With PBEsol, we obtain for K₂Rb₃AuO₂Te (Pmm2) a bulk modulus B_0 of 23 GPa.
Calculations on Li2HgHF6 (C2/m) with PET-MAD-S 1.6 (machine-learned potential) yield a bulk modulus B_0 of 51 GPa.
With PET-MAD-S 1.6 (machine-learned potential), we obtain for ordered Sn₂HgSeS₀.₅Te₁.₅ (Pm) a bulk modulus B_0 of 38 GPa.
With MACE-MPA-0 (machine-learned potential), we obtain for ordered BaYSb₀.₅As₀.₅ (Cmcm) a bulk modulus B_0 of 27 GPa.
Calculations on ordered Sn₀.₅Ge₀.₅Si₂N₄ (Pm) with PBEsol yield a bulk modulus B_0 of 199 GPa.
Calculations on Ru₃GeSi₂ (P4/mmm) with PET-MAD-S 1.6 (machine-learned potential) yield a bulk modulus B_0 of 218 GPa.
Calculations on Au3InSb2 (Cmcm) with PET-OMat-S (machine-learned potential) yield a bulk modulus B_0 of 76 GPa.
With r2SCAN, we obtain for Fe₂CoPt₇Ni₄ (P4mm) a bulk modulus B_0 of 229 GPa.
With PET-OMat-S (machine-learned potential), we obtain for BaLaAs (Fmmm) a bulk modulus B_0 of 31 GPa.
With PBEsol, we obtain for Li2InGaS4 (I-4) a bulk modulus B_0 of 43 GPa.
With EAM (force field), we obtain for AgCuAl₄ (P3m1) a bulk modulus B_0 of 95 GPa.
Calculations on ordered InSe₀.₈₇₅S₀.₁₂₅ (R3m) with MACE-MPA-0+D3(BJ) (machine-learned potential) yield a bulk modulus B_0 of 30 GPa.